First-principles data

At the GGA-PBE level, Cu1 Ir2 Ni1 (space group P-6m2) (remark: doubtful) shows a DOS within ~0.2 eV of EF of 1.492 states/eV per atom and a highest spin magnetic moment among all atomic sites of 0.728 Bohr magnetons.
According to GGA-PBE, a 2D sheet of germanium monosulfide (biaxially strained in plane by -3%) has a valence band maximum below the vacuum level of 4.67 eV.
According to GGA-PBE, Ge1 Si3 Ti1 V1 (space group C2) (under uniaxial strain of +0.8% in the [001] direction) has a first-shell Ti bond distance (max.) of 2.809 Å and a mean ε_trans of -0.166 %.
At the MACE-MPA-0+D3(BJ) (machine-learned potential) level, MgCd2ZnO4 (space group P3m1) shows an arithmetic mean of the Voigt and Reuss shear moduli of 23.05 GPa, a Young's modulus (Voigt–Reuss–Hill average) of 64.31 GPa, an elastic stiffness coefficient c11 of 131.1 GPa, an elastic stiffness coefficient c12 of 78.36 GPa, an elastic stiffness coefficient c13 of 83.28 GPa and an elastic stiffness coefficient c33 of 180.7 GPa.
At the r²SCAN level, Ge6 Si5 Sn1 (space group Pm) (under uniaxial strain of +0.8% in the [100] direction) (remark: doubtful: the k-points may have missed a band edge, or a crossing of bands) shows a me* of 0.37 m₀.
According to GGA-PBEsol, Al1 Co1 Cu1 (space group Pmmm) has a shear sound speed (polycrystalline) of 3.336 km s⁻¹ and a Debye temperature (elastic) of 462.8 K.
At the optB88-vdW level, As2 Ge1 Sn1 (space group I-42d) shows a DOS within ~0.2 eV of EF of 0.284 states/eV per atom.
At the optB88-vdW level, a 2D sheet of Sc2 Se1 Te2 (uniaxial strain εyy = +3%, y in-plane and ⊥ shortest lattice vector) (remark: doubtful) shows an electron affinity (EA) of 4.42 eV.